DFT results

Q: What does HSE06 give for the oxygen interstitial complexed with the oxygen interstitial in beta-silicon nitride (#176) (remark: O_i–O_i(-4) may not be converged; O_i–O_i can rearrange into a lower defect)?
A: The metastable E(3-/4-) - E_VBM is 2.89 eV and the metastable E_CBM - E(3-/4-) is 2.88 eV.

Q: What does DD-RSH-CAM give for aluminum substituting for silicon in Ac₃Si₂S₈I (#15)?
A: The E(+/-) - E_VBM is 1.34 eV and the E_CBM - E(+/-) is 3.27 eV.

Q: What does r2SCAN give for a configurationally random alloy of Nb₃Te₀.₇₅Rh₀.₂₅ (#223)?
A: The average nearest-neighbor distance d(Nb–Te) is 2.94 Å and the average nearest-neighbor distance d(Nb–Rh) is 2.90 Å.

Task: estimate the r2SCAN with HSE06 band edges result for lithium substituting for strontium in Sr₃MgPtO₆ (#167) (in the growth regime where the defect forms most readily) (remark: further charges may be stable).
Answer: defect formation energy at the valence band maximum (q = 0) 1.65 eV and defect formation energy at the valence band maximum (q = -1) 2.52 eV